[HSE06 hybrid DFT] KH₄Cl₅ (I4₁md, #109): calculated minimum direct energy gap = 7.06 eV